zinc-blende SnGe, under biaxial strain of +3% in the (001) plane; PET-OMAD-S (machine-learned potential); E_strain 10.45 meV atom⁻¹; mean biaxial stress (tension positive) 1.934 GPa
C in Fd-3m, +1.6% uniaxial strain along [001]; DFT (PBEsol); E_strain 3.719 meV atom⁻¹; uniaxial stress (tension positive) 16.49 GPa
rock-salt SrO, under biaxial strain of +1% in the (111) plane; rigid-ion Morse (force field); E_strain 1.181 meV atom⁻¹; mean biaxial stress (tension positive) 1.099 GPa
B2NAs in P-4m2, +3% uniaxial strain along [110]; DFT (PBEsol); E_strain 8.664 meV atom⁻¹; uniaxial stress (tension positive) 10.08 GPa
InBN2 in P-4m2, -0.5% biaxial strain in the (110) plane; SevenNet-0 (machine-learned potential); E_strain 0.403 meV atom⁻¹; mean biaxial stress (tension positive) -1.244 GPa
trigonal BeZnS₂ in P3m1, under biaxial strain of +1.5% in the (0001) plane; PET-MAD-S 1.6 (machine-learned potential); E_strain 4.212 meV atom⁻¹; mean biaxial stress (tension positive) 2.580 GPa
antifluorite Be₂C, under biaxial strain of -1.5% in the (001) plane; DFT (PBEsol); E_strain 5.808 meV atom⁻¹; mean biaxial stress (tension positive) -9.462 GPa
B3 AlAs, under biaxial strain of -1.6% in the (110) plane; GFN1-xTB (tight binding); E_strain 4.104 meV atom⁻¹; mean biaxial stress (tension positive) -1.888 GPa
hexagonal diamond Si in P63/mmc, +3% biaxial strain in the (0001) plane; SCC-DFTB (tight binding); E_strain 24.60 meV atom⁻¹; mean biaxial stress (tension positive) 6.184 GPa
In in I4/mmm, -2.4% uniaxial strain along [100]; DFT (PBEsol) (remark: doubtful: the k-mesh, or the interpolation on it, may be too coarse); E_strain 0.691 meV atom⁻¹; uniaxial stress (tension positive) -0.517 GPa
fcc Ag, +4.5% [001]/[110] shear strain; MACE-MPA-0 (machine-learned potential); E_strain 4.668 meV atom⁻¹; shear component of the stress tensor 1.845 GPa
tetragonal GeSi₃ in P-4m2, under biaxial strain of -2.4% in the (001) plane; MACE-MPA-0 (machine-learned potential); E_strain 9.294 meV atom⁻¹; mean biaxial stress (tension positive) -2.993 GPa
tetragonal Sc₂InN₃ in I4/mmm, under uniaxial strain of -2.4% in the [001] direction; PET-OMAD-S (machine-learned potential); E_strain 5.950 meV atom⁻¹; uniaxial stress (tension positive) -7.011 GPa
rock-salt BaTe in Fm-3m, +1.5% uniaxial strain along [001], other dimensions held; PBE+D3(BJ); E_strain 2.171 meV atom⁻¹; uniaxial stress (tension positive) 1.070 GPa
cubic LiF in Fm-3m, under biaxial strain of +0.5% in the (111) plane; SCAN; E_strain -0.012 meV atom⁻¹; mean biaxial stress (tension positive) 0.935 GPa
tetragonal Zn₂SSe in P-4m2, +4.5% biaxial strain parallel to (001), zero out-of-plane strain; PET-OMAD-S (machine-learned potential); E_strain 35.84 meV atom⁻¹; mean biaxial stress (tension positive) 5.599 GPa
ZrTe in P-6m2, +1.2% uniaxial strain along [0001]; r²SCAN+SOC; E_strain 1.353 meV atom⁻¹; uniaxial stress (tension positive) 1.534 GPa
cubic CdTe, under biaxial strain of +1% in the (001) plane; PET-OMAD-S+D3(BJ) (machine-learned potential); E_strain 0.714 meV atom⁻¹; mean biaxial stress (tension positive) 0.348 GPa
BN in F-43m, +3% uniaxial strain along [110], other dimensions held; GFN1-xTB (tight binding); E_strain 14.18 meV atom⁻¹; uniaxial stress (tension positive) 24.91 GPa
orthorhombic SnSi₃ in Fmm2, under biaxial strain of +0.5% in the (001) plane; MACE-MPA-0 (machine-learned potential); E_strain 0.352 meV atom⁻¹; mean biaxial stress (tension positive) 0.446 GPa
alpha-Mg₃Sb₂, under uniaxial strain of -2% in the [11-20] direction; r2SCAN meta-GGA; E_strain 1.822 meV atom⁻¹; uniaxial stress (tension positive) -1.135 GPa
cubic BAs in F-43m, under uniaxial strain of +2.4% in the [111] direction; DFT-LDA; E_strain 7.874 meV atom⁻¹; uniaxial stress (tension positive) 7.816 GPa
galena (PbS) in Fm-3m, +3.6% biaxial strain in the (001) plane; r2SCAN meta-GGA; E_strain 28.05 meV atom⁻¹; mean biaxial stress (tension positive) 4.297 GPa
tetragonal K₂PdBr₄ in P4/mmm, ε = +3% along [001], all other strain components zero; SevenNet-l3i5 (machine-learned potential); E_strain 1.842 meV atom⁻¹; uniaxial stress (tension positive) 0.528 GPa
B2 RuAl, under biaxial strain of -2% in the (001) plane; PET-OMAD-S (machine-learned potential); E_strain 9.602 meV atom⁻¹; mean biaxial stress (tension positive) -6.017 GPa
α-GaN, under uniaxial strain of -1% in the [0001] direction; PET-OMat-S (machine-learned potential); E_strain 1.348 meV atom⁻¹; uniaxial stress (tension positive) -3.580 GPa
tetragonal Al₂AsSb in P-4m2, under uniaxial strain of -2.4% in the [001] direction; PET-OMat-S (machine-learned potential); E_strain 2.935 meV atom⁻¹; uniaxial stress (tension positive) -1.391 GPa
wurtzite ZnS in P63mc, -1% biaxial strain in the (0001) plane; CHGNet 0.3.0 (machine-learned potential); E_strain 1.534 meV atom⁻¹; mean biaxial stress (tension positive) -1.179 GPa
rock-salt SrS in Fm-3m, +1.2% uniaxial strain along [111]; PET-MAD-S 1.6+D3(BJ) (machine-learned potential); E_strain 0.793 meV atom⁻¹; uniaxial stress (tension positive) 0.824 GPa
zinc-blende ZnSe in F-43m, +0.75% biaxial strain in the (001) plane; Stillinger-Weber (force field); E_strain 0.738 meV atom⁻¹; mean biaxial stress (tension positive) 0.697 GPa
antiperovskite Ca₃NSb, under uniaxial strain of +3.6% in the [001] direction; MACE-MPA-0 (machine-learned potential); E_strain 8.293 meV atom⁻¹; uniaxial stress (tension positive) 3.099 GPa
CdI2-type PdTe₂, under biaxial strain of +1.6% in the (0001) plane; SevenNet-0 (machine-learned potential); E_strain 2.178 meV atom⁻¹; mean biaxial stress (tension positive) 0.887 GPa